Calculated properties

Calculations on orthorhombic NiGaAlO<sub>4</sub> [Imma, orthorhombic] with r²SCAN yield a mass density of 5.40 g/cm3, an energy relative to competing phases of -11 meV/atom and an E<sub>coh</sub> of 5.49 eV/atom. With r²SCAN, we obtain for orthorhombic CaSnO<sub>3</sub> [Pnma, orthorhombic] a mass density of 5.55 g/cm3, an energy relative to competing phases of -24 meV/atom and an E<sub>coh</sub> of 5.27 eV/atom. When it is measured, the density is 5.572 g/cm³ (perovskite type, X-ray cell volume).